Q: What does r2SCAN give for ScZrTiOs3 (Amm2)?
A: The density is 12.91 g/cm³, the energy above competing phases is 35 meV/atom, the cohesive energy is 7.02 eV/atom and the states at Fermi level is 0.32 per eV per atom.

Q: What does r2SCAN give for La2Zr2Cu2O (I4/mmm)?
A: The density is 6.92 g/cm³, the energy above competing phases is -7 meV/atom, the cohesive energy is 5.25 eV/atom and the states at Fermi level is 0.40 per eV per atom.

Q: What does r2SCAN give for NaY13Mg4Zr2Re2Rh18 (P4/mmm)?
A: The density is 8.19 g/cm³, the energy above competing phases is 163 meV/atom, the cohesive energy is 5.26 eV/atom and the states at Fermi level is 0.41 per eV per atom.

Q: What does r2SCAN give for Fe6Be2H (Fm-3m)?
A: The density is 6.62 g/cm³, the energy above competing phases is 43 meV/atom, the cohesive energy is 4.25 eV/atom and the states at Fermi level is 0.30 per eV per atom.

Q: What does PBEsol give for Ir5Zn2GaAl2 (P4/mmm)?
A: The density is 15.04 g/cm³, the energy above competing phases is 26 meV/atom and the states at Fermi level is 0.23 per eV per atom.

Q: What does r2SCAN+rVV10 give for CdTh6Te5 (P4/mmm)?
A: The density is 10.42 g/cm³, the energy above competing phases is 50 meV/atom, the cohesive energy is 5.37 eV/atom and the states at Fermi level is 0.61 per eV per atom.

Task: estimate the r2SCAN result for WC (R3m).
Answer: density 15.62 g/cm³, energy above competing phases 103 meV/atom, cohesive energy 7.87 eV/atom and states at Fermi level 0.22 per eV per atom
As measured, WC (P-6m2) has a density of 15.5 g/cm³ (ceramic, typical value) and a cohesive energy of 376 kcal/mol.

Q: What does r2SCAN give for BeZn2P2 (P1)?
A: The density is 4.05 g/cm³, the energy above competing phases is 25 meV/atom and the cohesive energy is 2.97 eV/atom.

Q: What does r2SCAN give for Sr3Mo4O12 (Im-3m)?
A: The density is 5.73 g/cm³, the energy above competing phases is 45 meV/atom, the cohesive energy is 5.84 eV/atom and the states at Fermi level is 0.15 per eV per atom.

Q: What does r2SCAN give for KY3ThCoNi2C9 (Pc)?
A: The density is 5.62 g/cm³, the energy above competing phases is 125 meV/atom, the cohesive energy is 6.23 eV/atom and the states at Fermi level is 0.24 per eV per atom.

Q: What does r2SCAN give for Ti6Sn2N (Fm-3m)?
A: The density is 6.18 g/cm³, the energy above competing phases is 55 meV/atom, the cohesive energy is 5.09 eV/atom and the states at Fermi level is 0.47 per eV per atom.

Q: What does r2SCAN give for beta-NaFeO2-type cadmium germanium nitride?
A: The density is 6.74 g/cm³, the energy above competing phases is -7 meV/atom and the cohesive energy is 3.74 eV/atom.

Task: estimate the r2SCAN result for YCo2Si2 (I4/mmm).
Answer: density 6.05 g/cm³, energy above competing phases -96 meV/atom, cohesive energy 5.34 eV/atom and states at Fermi level 0.42 per eV per atom

Task: estimate the r2SCAN result for WB (Fm-3m).
Answer: density 14.65 g/cm³, energy above competing phases 249 meV/atom, cohesive energy 7.21 eV/atom and states at Fermi level 0.48 per eV per atom
Experiment gives WB (tetragonal, I41/amd) a cohesive energy of 7.73 eV per atom (atomization energy from thermochemical data at 298 K). Experiment gives WB (α, MoB type, I41/amd) a density of 15.3 g/cm³.

Task: estimate the r2SCAN result for Hf4Zr2O11 (P-1).
Answer: density 8.54 g/cm³ and cohesive energy 7.62 eV/atom

Q: What does r2SCAN give for La3Zn2Al3 (Cmcm)?
A: The density is 5.31 g/cm³, the energy above competing phases is 23 meV/atom, the cohesive energy is 3.65 eV/atom and the states at Fermi level is 0.36 per eV per atom.